Calculated properties

## TiMo2S6 (space group Cm), isolated sheet, layer count 1
LDA results
valence band maximum below the vacuum level: 6.40 eV

## CeGaO3 (space group Pnma), (001) surface, 5.4 Å film
GGA-PBEsol results
mean distance to the closest neighbouring atom: 2.011 Å
slab thickness d between the centres of the outermost atoms: 4.503 Å
shortest interatomic contact: 1.906 Å

## VOF2 (space group Pnn2), Mn substituting for V, 1 in 8
OFR2 results
remark: doubtful: it includes the strain energy of another functional's geometry
energy of substitution: 2.70 eV

## HfTiGe4 (space group Amm2), (010) slab, 5.6-Å-thick slab
GGA-PBEsol results
mean distance to the closest neighbouring atom: 2.619 Å
slab thickness d between the centres of the outermost atoms: 4.035 Å
shortest interatomic contact: 2.512 Å

## ZrTiSi (space group P31m), neutral Zr monovacancy, 27-atom supercell, referenced to the pure elements
r²SCAN results
formation enthalpy: 4.72 eV

## CaScAu4, thin film exposing the (110) face, approximately 10 Å thick
HSE results
calculated band-gap energy: 0.00 eV

## Sb4AsPTeS3 (space group Cm)
rev-vdW-DF2 results
energy relative to the composition-weighted average of Sb4As2TeS3 and Sb4P2TeS3 in their Cm forms: 5.818 meV per atom

## HgSe (space group Pmn21), (100) surface, 3.9 Å film
GGA-PBEsol results
surface energy γ: 0.06 J/m²

## Nb2Rh2InSb (space group I-42d)
r²SCAN results
volume: 19.5 A^3/atom

## TaMo2N3 (space group P-31m), neutral Mo monovacancy (site 1 of 3), 36-atom supercell, referenced to the pure elements
TM results
remark: doubtful: it includes the strain energy of another functional's geometry
formation enthalpy: 1.00 eV

## MgZn3W4O16 (space group P2), neutral Zn-on-W antisite defect (site 1 of 3), 24-atom supercell, referenced to the pure elements
HSE results
remark: doubtful: it includes the strain energy of another functional's geometry
formation enthalpy: 11.75 eV

## Sn5SiC2 (space group Pm)
r²SCAN results
volume: 24.1 A^3/atom